Calculated properties

PBEsol run on GdNi7O12 [#204], Ni-site Sn (6-fold site), 1 out of 14 finished: cell parameter a = 7.177 Å, average of the 6 shortest interatomic distances from the doping site = 2.028 Å, atomic volume change ΔΩ/Ω_0 = 3.068 %
MEAM (force field) run on CoFeMn2 [#160] finished: compression modulus = 163 GPa
LDA run on RuNiSi, (001) film, about 10 Å thick (on the ordered crystal's own axes) finished: electronic DOS in a window of about ±0.2 eV centered on the Fermi energy = 0.966 states/eV per atom
HSE06 run on LaS6Y3 (010) surface [#11], d_slab = 6.0 Å finished: computed band gap E_g = 3.05 eV
r2SCAN run on AsPdY [#157], As-site Mg (next to 3 Pd and 6 Y), 1 out of 9 finished: cell parameter a = 7.109 Å, unit-cell parameter c = 4.028 Å, average of the 9 shortest interatomic distances from the doping site = 2.895 Å, atomic volume change ΔΩ/Ω_0 = 1.467 %
PBEsol run on Au3Ge2 (010) surface [#2], d_slab = 5.3 Å finished: ⟨d_NN⟩ = 2.572 Å, slab thickness between the outermost nuclei = 3.019 Å, shortest interatomic distance = 2.531 Å
HSE06 run on Cl3RbSn (001) surface [#11], d_slab = 7.8 Å finished: surface energy per unit area = 0.04 J/m2
r2SCAN run on Ca6RuO8 [I4/mmm] finished: maximum site-projected spin moment = 1.319 μB
r²SCAN+D3(BJ)-ATM run on GeI2La2 [#166] finished: computed direct band gap = 0.638 eV
PBEsol run on Ni2PdSn [#123] finished: formation enthalpy = -0.30 eV atom⁻¹
LDA run on Al2CaO4 [#11], Ca-site Ta, 1 out of 4 finished: net μ_spin per cell = 1 μB, maximum site-projected spin moment = 0.745 μB
r2SCAN run on BiMgRb (100) surface [#129], d_slab = 7.4 Å finished: computed direct band gap = 0.728 eV